Calculated properties

Task: estimate the DFT-PBEsol result for the (010) surface of InGaN2 (Cm) (8.4 Å film).
Answer: valence band maximum below the vacuum level 5.53 eV

Task: estimate the DFT (r2SCAN) result for the (0 0 1) surface plane of gallium niobate (GaNbO$_{4}$) (No. 12) (12.6 Å thin film).
Answer: valence band maximum below the vacuum level 7.21 eV

Task: estimate the PBE+D4 result for the (0 1 0) surface plane of gold(III) sulfide (Au$_{2}$S$_{3}$) (No. 43) (10.6 Å thin film).
Answer: valence band maximum below the vacuum level 5.19 eV

Q: What does MS2 give for a 2D form of InGaSSe (No. 156) (4 layers thick)?
A: The valence band maximum below the vacuum level is 5.80 eV.

Task: estimate the PW91 result for the (1 1 0) surface plane of rock-salt strontium telluride (11.7 Å thin film).
Answer: valence band maximum below the vacuum level 4.05 eV

Task: estimate the HSEsol result for the (010) surface of Sc4AlInN6 (C2/m) (14.0 Å film).
Answer: valence band maximum below the vacuum level 3.85 eV

Task: estimate the DFT (r2SCAN) result for the (11$\bar{2}$0) surface plane of GaAlPAs (No. 156) (9.8 Å thin film).
Answer: valence band maximum below the vacuum level 5.55 eV

Task: estimate the DFT-PBEsol result for the (11$\bar{2}$0) surface plane of PbCdSeTe (No. 160) (4.3 Å thin film).
Answer: valence band maximum below the vacuum level 5.07 eV

Task: estimate the PBE+D3(BJ) result for a 2D form of Janus PtSSe (No. 156) (2 layers thick) (remark: doubtful).
Answer: valence band maximum below the vacuum level 5.70 eV

Task: estimate the DFT-PBE result for a sheet of CdCl2 (R-3m) (3 layers).
Answer: valence band maximum below the vacuum level 7.96 eV

Task: estimate the DFT-PBEsol result for the (0 0 1) surface plane of rutile-type zirconia (6.5 Å thin film).
Answer: valence band maximum below the vacuum level 6.51 eV

Task: estimate the PW91 result for a 2D form of MnBi$_{2}$Se$_{2}$Te$_{2}$ (No. 166) (layer number N = 1).
Answer: valence band maximum below the vacuum level 5.12 eV

Task: estimate the PBE+D3 result for the (0 0 1) surface plane of BaSeS$_{3}$ (No. 11) (13.6 Å thin film).
Answer: valence band maximum below the vacuum level 4.90 eV

Task: estimate the revTPSS result for the (0 1 0) surface plane of In$_{2}$AlN$_{3}$ (No. 44) (10.2 Å thin film).
Answer: valence band maximum below the vacuum level 5.02 eV

Task: estimate the DFT-PBE result for the (11$\bar{2}$0) surface plane of K$_{4}$HgP$_{2}$ (No. 166) (14.0 Å thin film).
Answer: valence band maximum below the vacuum level 2.76 eV

Q: What does DFT-PBE give for the (0 1 0) surface plane of MgPbS$_{2}$ (No. 59) (8.5 Å thin film)?
A: The valence band maximum below the vacuum level is 4.61 eV.

Task: estimate the DFT-PBE result for a 2D form of CrI$_{2}$Cl.
Answer: valence band maximum below the vacuum level 5.89 eV

Task: estimate the DFT-PBEsol result for a neutral Te vacancy (site 2 of 2) in a sheet of As2Te3 (30-atom cell) (remark: doubtful: it relaxed to a cell whose proportions differ from the given one's by over 8%).
Answer: valence band maximum below the vacuum level 4.53 eV

Q: What does hybrid DFT (HSE06) give for an As atom occupying a Te lattice site in a sheet of Sb$_{2}$Se$_{2}$Te (dopant: As, 14.3%)?
A: The valence band maximum below the vacuum level is 5.87 eV.

Q: What does HSE06@PBE give for the (11$\bar{2}$0) surface plane of Li$_{2}$TaNbO$_{6}$ (No. 148) (5.2 Å thin film) (remark: doubtful: the cells may differ in a second way, such as a distortion that only some of them made, so their differences needn't come from the stated change)?
A: The valence band maximum below the vacuum level is 7.85 eV.

Q: What does WC give for the (11$\bar{2}$0) surface plane of Al$_{2}$PAs (No. 160) (9.9 Å thin film)?
A: The valence band maximum below the vacuum level is 5.60 eV.

Task: estimate the HSE06@PBE result for the (1 1 0) surface plane of NaAlAsI (No. 69) (8.8 Å thin film).
Answer: valence band maximum below the vacuum level 4.73 eV

Task: estimate the DFT-PBEsol result for a (11$\bar{2}$0) slab of lithium thiogallate (LiGaS$_{2}$) (film thickness ~8 Å, plane indexed on the ordered lattice, Te replacing the outermost S atoms).
Answer: valence band maximum below the vacuum level 5.78 eV

Q: What does PBE+D4 give for a sheet of AlCl3 (C2/m) (1 layer)?
A: The valence band maximum below the vacuum level is 8.01 eV.

Q: What does DFT-PBE give for the (0 1 0) surface plane of ScIn$_{2}$AlN$_{4}$ (No. 8) (3.4 Å thin film)?
A: The valence band maximum below the vacuum level is 4.74 eV.

Q: What does HSEsol give for a 2D form of bismuth telluride (Bi$_{2}$Te$_{3}$) (No. 166) (layer number N = 1)?
A: The valence band maximum below the vacuum level is 5.83 eV.
When Bi2Te3 (R-3m) is measured, the ionisation energy is 5.3 eV (photoemission threshold).

Task: estimate the DFT (LDA) result for a 2D form of BiSbSTe$_{2}$ (No. 12) (2 layers thick).
Answer: valence band maximum below the vacuum level 5.16 eV

Task: estimate the DFT-PBE result for a neutral Te vacancy defect (site 2 of 4) in a sheet of Sb$_{4}$AsTe$_{4}$Br (20-atom host supercell) (remark: doubtful).
Answer: valence band maximum below the vacuum level 5.09 eV

Q: What does PBE0@PBE give for the (1 0 0) surface plane of BaLaGaO$_{4}$ (No. 107) (7.9 Å thin film)?
A: The valence band maximum below the vacuum level is 5.96 eV.

Task: estimate the WC result for the (11$\bar{2}$0) surface plane of α-lithium gallate (8.7 Å thin film).
Answer: valence band maximum below the vacuum level 6.00 eV

Q: What does PBEsol+D3(BJ) give for the (0 1 0) surface plane of Li$_{2}$GaAlO$_{4}$ (No. 12) (7.2 Å thin film)?
A: The valence band maximum below the vacuum level is 5.86 eV.

Task: estimate the PBE+D3(BJ) result for a 2D form of CdI2-type hafnium diselenide (5 layers thick).
Answer: valence band maximum below the vacuum level 5.43 eV